Calculated properties

W₂NbHfO₈ [Pmmm] by DFT (r2SCAN) (remark: doubtful: it includes the strain energy of another functional's geometry) → ΔH_mix relative to HfNb₃O₈ (Pmmm) and HfW₃O₈ (Pmmm) 17.74 meV/atom